Computed values

MoP (space group P-6m2), free-standing 1.13 nm thick (11-20) film, 7 atomic layers, with 5.6 Cl atoms/nm² adsorbed in an ordered layer on the top face by DFT-r2SCAN (remark: magnetic here, unlike the bulk, perhaps spuriously; functionals differ widely on its moments) → maximum magnetic moment per atomic site 1.41 μB, algebraically smallest magnetic moment on any atom (largest moment defined as positive) -0.03 μB, net magnetic moment per 15-atom cell (sum of atomic moments) 1.94 μB